First-principles data

Ba-Ca-Pt-Al compound BaCaPtAl [R3m] by SevenNet-l3i5 (machine-learned potential) -> bulk modulus 8 GPa
Pb5Te3SSe [Cm] by SevenNet-0 (machine-learned potential) -> bulk modulus 41 GPa
magnesium niobium bismuth nitride Mg4NbBiN6 [Cm] by PET-OMat-S+D3(BJ) (machine-learned potential) -> bulk modulus 115 GPa
yttrium nickel mercury silicide YNiHgSi2 [I-4m2] by HSE -> bulk modulus 118 GPa
tungsten aluminum carbide WAlC2 [P3m1] by GGA-PBEsol -> bulk modulus 190 GPa
Ag-Au-In compound AgAu2In [P4/mmm] by r²SCAN -> bulk modulus 113 GPa
CsRbLi2Hg2Se4 [Cmm2] by PET-MAD-S 1.6 (machine-learned potential) -> bulk modulus 18 GPa
Si6SnC2Ge3 [Fmm2] by MACE-MPA-0 (machine-learned potential) -> bulk modulus 68 GPa
Ti2TaNi [P4/mmm] by PET-OMat-S (machine-learned potential) -> bulk modulus 150 GPa
Cs3KAu2P2 [Pm] by PET-OMat-S+D3(BJ) (machine-learned potential) -> bulk modulus 19 GPa
VW2Mo5 [I4/mmm] by PET-OMat-S (machine-learned potential) -> bulk modulus 254 GPa
Cu-Co-Pt compound CuCo3Pt2 [P2/m] by EAM (force field) -> bulk modulus 192 GPa
lead aluminum tantalum oxide Pb2AlTaO6 [Fm-3m] by WC -> bulk modulus 185 GPa
magnesium beryllium lead arsenide MgBePb2As4 [I-4] by r²SCAN -> bulk modulus 54 GPa
Ni-Ag-Ga compound Ni2AgGa [I4/mmm] by PET-OMat-S (machine-learned potential) -> bulk modulus 146 GPa
strontium lanthanum hafnium oxide SrLa2HfO6 [R3] by HISS -> bulk modulus 117 GPa
MoCrN [P4/nmm] by GGA-PBEsol -> bulk modulus 324 GPa
WGeSi [F222] by SevenNet-l3i5 (machine-learned potential) (remark: doubtful: it relaxed to a cell whose proportions differ from the given one's by over 8%) -> bulk modulus 192 GPa
Ag-Au-In compound Ag2AuIn [P4/mmm] by PET-OMAD-S (machine-learned potential) -> bulk modulus 100 GPa
Ni-Ir compound Ni2Ir [P-6m2] by GGA-PBEsol -> bulk modulus 268 GPa
Nb8AsP7 [Cmm2] by GGA-PBEsol -> bulk modulus 200 GPa
zirconium germanate (ZrGeO4) [I41/amd] by optPBE-vdW -> bulk modulus 190 GPa; vs lab value: ZrGeO4 (I41/a): bulk modulus = 238 GPa
Na2HgSiS4 [I-42m] by MACE-MPA-0 (machine-learned potential) -> bulk modulus 36 GPa
Re-Ni compound ReNi5 [P-62m] by HSE -> bulk modulus 259 GPa